r2SCAN+U run on lithium iron(II) phosphate (Pnma) finished: electron effective mass for density of states calculations = 3.9 m0, conduction-band effective DOS at room temperature = 1.9e+20 cm⁻³, energy separation to the next conduction band of the same spin = 0.00 eV, hole effective mass m_h* = 48 m0, effective hole mass for density of states calculations = 26 m0, N_v at room temperature = 3.4e+21 cm⁻³
r2SCAN meta-GGA run on Na₂CoCuH₆ (sodium cobalt copper hydride) (P-3m1) finished: electron effective mass for density of states calculations = 1.5 m0, conduction-band effective DOS at room temperature = 4.4e+19 cm⁻³, E_CB2 − E_CB1 = 1.04 eV, hole effective mass m_h* = 1.4 m0, effective hole mass for density of states calculations = 2.7 m0, N_v at room temperature = 1.1e+20 cm⁻³
r2SCAN+rVV10 run on C₁₀H₂₂Cl₄N₂Pd (P2₁/c) finished: electron effective mass for density of states calculations = 13 m0, conduction-band effective DOS at room temperature = 1.2e+21 cm⁻³, E_CB2 − E_CB1 = 0.00 eV, hole effective mass m_h* = 10 m0, effective hole mass for density of states calculations = 9.1 m0, N_v at room temperature = 6.8e+20 cm⁻³
r2SCAN+rVV10 run on KNdGeS4 (P21) finished: electron effective mass for density of states calculations = 2.3 m0, conduction-band effective DOS at room temperature = 8.9e+19 cm⁻³, E_CB2 − E_CB1 = 0.37 eV, hole effective mass m_h* = 0.87 m0, effective hole mass for density of states calculations = 2.2 m0, N_v at room temperature = 8.1e+19 cm⁻³
r2SCAN meta-GGA run on GdHSe (P-6m2) finished: electron effective mass for density of states calculations = 0.45 m0, conduction-band effective DOS at room temperature = 7.5e+18 cm⁻³, energy separation to the next conduction band of the same spin = 0.41 eV, hole effective mass m_h* = 0.32 m0, effective hole mass for density of states calculations = 0.40 m0, N_v at room temperature = 6.4e+18 cm⁻³
r2SCAN+rVV10 run on Mg₂Cs₂Po₃ (C2/m) finished: electron effective mass for density of states calculations = 0.19 m0, conduction-band effective DOS at room temperature = 2.1e+18 cm⁻³, E_CB2 − E_CB1 = 1.00 eV, hole effective mass m_h* = 1.1 m0, effective hole mass for density of states calculations = 1.9 m0, N_v at room temperature = 6.5e+19 cm⁻³
r2SCAN+rVV10 run on CaIn2As2 (P63/mmc) finished: electron effective mass for density of states calculations = 0.077 m0, conduction-band effective DOS at room temperature = 5.4e+17 cm⁻³, E_CB2 − E_CB1 = 0.95 eV, hole effective mass m_h* = 0.14 m0, effective hole mass for density of states calculations = 0.29 m0, N_v at room temperature = 3.9e+18 cm⁻³
r2SCAN+U run on LiFeVP₄O₁₄ (P1) finished: electron effective mass for density of states calculations = 5.7 m0, conduction-band effective DOS at room temperature = 3.4e+20 cm⁻³, energy separation to the next conduction band of the same spin = 0.18 eV, energy separation to the opposite-spin conduction band minimum = 0.85 eV, hole effective mass m_h* = 24 m0, effective hole mass for density of states calculations = 9.8 m0
r2SCAN+rVV10 run on S4N2 (P42nm) finished: electron effective mass for density of states calculations = 1.7 m0, conduction-band effective DOS at room temperature = 5.4e+19 cm⁻³, E_CB2 − E_CB1 = 0.31 eV, hole effective mass m_h* = 11 m0, effective hole mass for density of states calculations = 13 m0, N_v at room temperature = 1.2e+21 cm⁻³
r2SCAN+rVV10 run on K2HfSeS2 (Cmcm) finished: electron effective mass for density of states calculations = 1.2 m0, conduction-band effective DOS at room temperature = 3.1e+19 cm⁻³, E_CB2 − E_CB1 = 1.08 eV, hole effective mass m_h* = 0.91 m0, effective hole mass for density of states calculations = 1.4 m0, N_v at room temperature = 4.2e+19 cm⁻³
r2SCAN+rVV10 run on C₈H₁₂ClCu (P-1) finished: electron effective mass for density of states calculations = 4.6 m0, conduction-band effective DOS at room temperature = 2.5e+20 cm⁻³, E_CB2 − E_CB1 = 0.23 eV, hole effective mass m_h* = 29 m0, effective hole mass for density of states calculations = 12 m0, N_v at room temperature = 1.1e+21 cm⁻³
r2SCAN+rVV10 run on C₃₄H₃₅N₃O₂ (P1) finished: electron effective mass for density of states calculations = 10 m0, conduction-band effective DOS at room temperature = 8.1e+20 cm⁻³, E_CB2 − E_CB1 = 0.07 eV, hole effective mass m_h* = 9.6 m0, effective hole mass for density of states calculations = 8.9 m0, N_v at room temperature = 6.7e+20 cm⁻³
r2SCAN+rVV10 run on Cs2MnSnS4 (Fddd) finished: electron effective mass for density of states calculations = 0.47 m0, conduction-band effective DOS at room temperature = 8.1e+18 cm⁻³, energy separation to the next conduction band of the same spin = 0.37 eV, hole effective mass m_h* = 7.6 m0, effective hole mass for density of states calculations = 7.3 m0, N_v at room temperature = 4.9e+20 cm⁻³
r2SCAN meta-GGA run on LiAsSe₂ (P1) finished: electron effective mass for density of states calculations = 0.76 m0, conduction-band effective DOS at room temperature = 1.7e+19 cm⁻³, E_CB2 − E_CB1 = 0.28 eV, hole effective mass m_h* = 0.56 m0, effective hole mass for density of states calculations = 0.84 m0, N_v at room temperature = 1.9e+19 cm⁻³
r2SCAN meta-GGA run on Nb₃P₆TeO₂₄ (R3) finished: electron effective mass for density of states calculations = 5.9 m0, conduction-band effective DOS at room temperature = 3.6e+20 cm⁻³, energy separation to the next conduction band of the same spin = 0.02 eV, energy separation to the opposite-spin conduction band minimum = 0.12 eV, hole effective mass m_h* = 13 m0, effective hole mass for density of states calculations = 8.4 m0
r2SCAN+rVV10 run on USe2O7 (P-1) finished: electron effective mass for density of states calculations = 28 m0, conduction-band effective DOS at room temperature = 3.7e+21 cm⁻³, E_CB2 − E_CB1 = 0.00 eV, hole effective mass m_h* = 2.4 m0, intralayer hole effective mass = 1.9 m0, effective hole mass for density of states calculations = 2.2 m0
r2SCAN meta-GGA run on CaCu₂F₆ (calcium copper fluoride) (I4/mmm) finished: electron effective mass for density of states calculations = 4.2 m0, conduction-band effective DOS at room temperature = 2.2e+20 cm⁻³, energy separation to the next conduction band of the same spin = 0.24 eV, hole effective mass m_h* = 1.9 m0, effective hole mass for density of states calculations = 6.2 m0, N_v at room temperature = 3.8e+20 cm⁻³
r2SCAN meta-GGA run on KCr₃S₅ (potassium chromium sulfide) (C2/m) finished: electron effective mass for density of states calculations = 2.7 m0, conduction-band effective DOS at room temperature = 1.1e+20 cm⁻³, energy separation to the next conduction band of the same spin = 0.04 eV, hole effective mass m_h* = 5.4 m0, effective hole mass for density of states calculations = 5.7 m0, N_v at room temperature = 3.4e+20 cm⁻³
r2SCAN+rVV10 run on Fr₂TlInBr₆ (francium thallium indium bromide) (Fm-3m) finished: electron effective mass for density of states calculations = 0.79 m0, conduction-band effective DOS at room temperature = 1.8e+19 cm⁻³, E_CB2 − E_CB1 = 3.11 eV, hole effective mass m_h* = 0.61 m0, effective hole mass for density of states calculations = 2.1 m0, N_v at room temperature = 7.8e+19 cm⁻³
r2SCAN meta-GGA run on LaYCrN₄ (lanthanum yttrium chromium nitride) (P2₁/m) finished: electron effective mass for density of states calculations = 3.1 m0, conduction-band effective DOS at room temperature = 1.4e+20 cm⁻³, E_CB2 − E_CB1 = 0.40 eV, hole effective mass m_h* = 1.6 m0, effective hole mass for density of states calculations = 2.9 m0, N_v at room temperature = 1.3e+20 cm⁻³
r2SCAN+rVV10 run on Ba₂LaInSe₅ (barium lanthanum indium selenide) (Cmc2₁) finished: electron effective mass for density of states calculations = 0.28 m0, conduction-band effective DOS at room temperature = 3.7e+18 cm⁻³, E_CB2 − E_CB1 = 0.67 eV, hole effective mass m_h* = 1.1 m0, effective hole mass for density of states calculations = 1.5 m0, N_v at room temperature = 4.8e+19 cm⁻³
r2SCAN+rVV10 run on C8H14CuN4O8 (P21/c) finished: electron effective mass for density of states calculations = 10 m0, conduction-band effective DOS at room temperature = 8.4e+20 cm⁻³, energy separation to the next conduction band of the same spin = 0.00 eV, energy separation to the opposite-spin conduction band minimum = 1.54 eV, hole effective mass m_h* = 42 m0, effective hole mass for density of states calculations = 11 m0
r2SCAN+rVV10 run on Ge₃Sb₂O₉ (P6₃/m) finished: electron effective mass for density of states calculations = 2.2 m0, conduction-band effective DOS at room temperature = 8e+19 cm⁻³, E_CB2 − E_CB1 = 0.52 eV, hole effective mass m_h* = 1.6 m0, effective hole mass for density of states calculations = 1.6 m0, N_v at room temperature = 5.2e+19 cm⁻³
r2SCAN meta-GGA run on YCd₄O₁₀B₃ (Cm) finished: electron effective mass for density of states calculations = 0.40 m0, conduction-band effective DOS at room temperature = 6.4e+18 cm⁻³, E_CB2 − E_CB1 = 2.21 eV, hole effective mass m_h* = 3.0 m0, effective hole mass for density of states calculations = 3.8 m0, N_v at room temperature = 1.8e+20 cm⁻³